Calculations on an Ag dopant on a Pb site (AgPb) in PbSnSe2 (space group R-3m) (sublattice concentration 1/7) with DFT (LDA) yield a lattice parameter a of 4.187 Å, a lattice parameter c of 20.61 Å, an average distance from the dopant site to its 6 nearest neighbors of 2.871 Å and a ΔV_atom/V_atom of -1.978 %.

With DFT-PBEsol, we obtain for ordered Cs0.25Rb0.75 (space group Fm-3m) a lattice parameter a of 11.33 Å, a crystal density of 1.779 g cm⁻³, a mean nearest-neighbour (NN) spacing of 4.905 Å and a shortest interatomic distance of 4.905 Å.

Calculations on a Cr dopant on a Mo site (CrMo) in NbMoSe4 (space group P-6m2) (sublattice concentration 1/4) with rev-vdW-DF2 (remark: doubtful) yield a lattice parameter a of 3.367 Å, a lattice parameter c of 12.86 Å, an average distance from the dopant site to its 6 nearest neighbors of 2.479 Å and a ΔV_atom/V_atom of -0.970 %.

Calculations on an In dopant on a Ge site (InGe) in GeSc2Se2Te2 (space group Imm2) (sublattice concentration 1/5) with DFT-PBEsol yield a lattice parameter a of 5.627 Å, a unit cell dimension b of 5.696 Å, a lattice parameter c of 11.20 Å, an average distance from the dopant site to its 6 nearest neighbors of 2.906 Å and a ΔV_atom/V_atom of 1.096 %.

With DFT-r2SCAN, we obtain for SnGe2N4 (space group P21/m) a lattice parameter a of 8.271 Å, a unit cell dimension b of 3.191 Å, a lattice parameter c of 8.345 Å, a crystal density of 5.522 g cm⁻³, a mean nearest-neighbour (NN) spacing of 1.864 Å and a conventional-cell β of 119.1 deg.

Calculations on an Al dopant on an In site (AlIn) in InGa2Sb3 (space group I-4m2) (sublattice concentration 1/5) with DFT (LDA) yield a lattice parameter a of 4.356 Å, a lattice parameter c of 18.59 Å, an average distance from the dopant site to its 4 nearest neighbors of 2.650 Å and a ΔV_atom/V_atom of -1.087 %.

Calculations on a Ge dopant on a Si site (GeSi) in ordered MgSn0.5Si0.5N2 (space group I-4) (sublattice concentration 1/4) with DFT-PBE yield a lattice parameter a of 4.752 Å, a lattice parameter c of 8.956 Å, an average distance from the dopant site to its 4 nearest neighbors of 1.885 Å and a ΔV_atom/V_atom of 1.359 %.

Calculations on ordered Zr0.5Ti0.5O2 (space group Pmma) with DFT-PBEsol yield a lattice parameter a of 3.891 Å, a unit cell dimension b of 3.876 Å and a lattice parameter c of 10.14 Å.

With DFT-PBEsol, we obtain for a C dopant on a N site (CN) in ordered Sc0.5In0.5N (space group R-3m) (sublattice concentration 1/14) a lattice parameter a of 3.264 Å, a lattice parameter c of 15.57 Å, an average distance from the dopant site to its 6 nearest neighbors of 2.290 Å and a ΔV_atom/V_atom of 0.781 %.

With DFT-PBE, we obtain for GaVC2 (space group R3m) a lattice parameter a of 3.315 Å and a lattice parameter c of 15.68 Å.

Calculations on a Pd dopant on a Co site (PdCo) in TaMoCo2 (space group Cmmm) (25% Pd doping) with DFT-PBEsol yield a lattice parameter a of 5.361 Å, a unit cell dimension b of 7.544 Å, a lattice parameter c of 2.698 Å, an average distance from the dopant site to its 12 nearest neighbors of 2.682 Å and a ΔV_atom/V_atom of 4.515 %.

With DFT-r2SCAN, we obtain for As substituting for Si (site 2 of 3) in Ir2Pt2GeSi3 (space group Pm) (16.7% As) a lattice parameter a of 5.486 Å, a unit cell dimension b of 3.660 Å, a lattice parameter c of 6.065 Å, an average distance from the dopant site to its 8 nearest neighbors of 2.635 Å and a ΔV_atom/V_atom of 1.483 %.

With DFT-r2SCAN, we obtain for an Y dopant on a Hf site (YHf) in HfIr3 (space group Pm-3m) (sublattice concentration 1/8) a lattice parameter a of 3.954 Å, an average distance from the dopant site to its 12 nearest neighbors of 2.844 Å and a ΔV_atom/V_atom of 0.866 %.

Calculations on a Ce dopant on an In site (CeIn) (site 3 of 3) in ordered In1.5Ga0.5O3 (space group R3) (8.33% Ce doping) with DFT-PBE yield a lattice parameter a of 5.491 Å, a lattice parameter c of 14.58 Å, an average distance from the dopant site to its 6 nearest neighbors of 2.315 Å and a ΔV_atom/V_atom of 2.252 %.

Calculations on NaGdO2 (space group I41/amd) with DFT-PBE yield a lattice parameter a of 4.680 Å and a lattice parameter c of 10.62 Å. In experiments on it, a = 4.66, c = 10.53 Å (α-LiFeO2 type).

With DFT-PBE, we obtain for Bi substituting for Si (site 1 of 2) in HfZrSi2O8 (space group I-4m2) (1 in 6) a lattice parameter a of 6.688 Å, a lattice parameter c of 6.191 Å, an average distance from the dopant site to its 4 nearest neighbors of 2.090 Å and a ΔV_atom/V_atom of 4.089 %.

With DFT-PBEsol, we obtain for PaS2 (space group Fm-3m) a lattice parameter a of 6.403 Å, a crystal density of 7.468 g cm⁻³, a mean nearest-neighbour (NN) spacing of 2.773 Å and a mean S–neighbor distance (4 nearest neighbors) of 2.773 Å.

With DFT (LDA), we obtain for a B dopant on an Al site (BAl) (next to 1 Ag and 11 Al) in AgAl5 (space group P2/m) (sublattice concentration 1/30) a lattice parameter a of 4.812 Å, a unit cell dimension b of 2.891 Å, a lattice parameter c of 6.794 Å, an average distance from the dopant site to its 12 nearest neighbors of 2.785 Å and a ΔV_atom/V_atom of -0.705 %.

With DFT-r2SCAN, we obtain for a P dopant on a Ge site (PGe) in LiAlGe (space group F-43m) (sublattice concentration 1/16) a lattice parameter a of 5.945 Å, an average distance from the dopant site to its 8 nearest neighbors of 2.577 Å and a ΔV_atom/V_atom of -0.791 %.

Calculations on In2MnFeO6 (space group P-6m2) with DFT-PBE (remark: not the ground state) yield a lattice parameter a of 3.389 Å and a lattice parameter c of 12.18 Å.

With DFT-PBEsol, we obtain for ordered LiTa0.5Nb0.5O3 (space group R3) a lattice parameter a of 5.136 Å, a lattice parameter c of 13.79 Å, a crystal density of 6.065 g cm⁻³, a mean nearest-neighbour (NN) spacing of 1.928 Å and a mean Li–neighbor distance (6 nearest neighbors) of 2.151 Å.

Calculations on Si substituting for Ga (site 5 of 5) in Ga5AlSb6 (space group P1) (1 in 10) with DFT-PBE yield a lattice parameter a of 4.420 Å, a unit cell dimension b of 7.630 Å, a lattice parameter c of 11.62 Å, an average distance from the dopant site to its 4 nearest neighbors of 2.672 Å and a ΔV_atom/V_atom of 0.442 %.

Calculations on a P dopant on a Te site (PTe) (site 3 of 3) in ordered Mg0.5Zn0.5Se0.25Te0.75 (space group Pm) ((001) biaxial strain ε = +2% ({0001} in hexagonal indices), substitution fraction 1/12) with DFT-PBEsol yield a lattice parameter a of 7.400 Å, a unit cell dimension b of 4.413 Å, a lattice parameter c of 7.618 Å, an average distance from the dopant site to its 4 nearest neighbors of 2.430 Å and a ΔV_atom/V_atom of -1.393 %.

Calculations on a (101) film of CaCo2As2 (about 11 Å thick (on the ordered crystal's own axes)) with DFT-PBEsol yield a lattice parameter a of 3.953 Å, a unit cell dimension b of 10.84 Å, a mean nearest-neighbour (NN) spacing of 2.384 Å and a vertical height h between the lowest and highest atoms of 10.19 Å.

Calculations on a W dopant on a Sb site (WSb) in TaSbO5 (space group Amm2) (sublattice concentration 1/4) with DFT-PBE yield a lattice parameter a of 3.883 Å, a unit cell dimension b of 3.901 Å, a lattice parameter c of 13.18 Å, an average distance from the dopant site to its 6 nearest neighbors of 1.956 Å and a ΔV_atom/V_atom of 0.843 %.

With DFT-PBEsol, we obtain for strontium (space group Fm-3m) a lattice parameter a of 5.938 Å. Experimentally, Sr (Fm-3m) has a = 6.085 Å (α, cF4).

Calculations on Ga4TeSe3 (space group P3m1) with PBE+D3(BJ) yield a lattice parameter a of 3.859 Å and a lattice parameter c of 32.21 Å.

Calculations on ordered ZnS0.25Se0.75 (space group Cm) with DFT-r2SCAN yield a lattice parameter a of 13.70 Å, a unit cell dimension b of 7.913 Å, a lattice parameter c of 6.853 Å and a conventional-cell β of 109.5 deg.

With DFT-PBEsol, we obtain for Fe4Pt5Ni7 (space group Cmm2) a lattice parameter a of 7.242 Å, a unit cell dimension b of 7.415 Å, a lattice parameter c of 7.331 Å, a crystal density of 13.58 g cm⁻³, a mean nearest-neighbour (NN) spacing of 2.526 Å and a mean Fe–neighbor distance (12 nearest neighbors) of 2.592 Å.

With DFT-PBEsol, we obtain for O substituting for N in B2NAs (space group C2/m) (under +3% of biaxial strain in the (010) plane (on the ordered crystal's own axes), 25% O) a lattice parameter a of 13.19 Å, a unit cell dimension b of 2.611 Å, a lattice parameter c of 5.507 Å, an average distance from the dopant site to its 3 nearest neighbors of 1.563 Å and a ΔV_atom/V_atom of 0.950 %.

Calculations on niobium metal with DFT-PBE yield a lattice parameter a of 3.313 Å, a crystal density of 8.484 g cm⁻³, a mean nearest-neighbour (NN) spacing of 2.869 Å and a mean Nb–neighbor distance (8 nearest neighbors) of 2.869 Å. Experimentally, it has a = 3.3 Å (293 K, X-ray diffraction) and a density of 8.57 g/cm³ (cubic, 298 K).

With DFT-PBEsol, we obtain for N substituting for O (site 4 of 4) in HfZrO4 (space group P21/m) (6.25% N) a lattice parameter a of 6.258 Å, a unit cell dimension b of 3.573 Å, a lattice parameter c of 6.275 Å, an average distance from the dopant site to its 2 nearest neighbors of 2.081 Å and a ΔV_atom/V_atom of 0.695 %.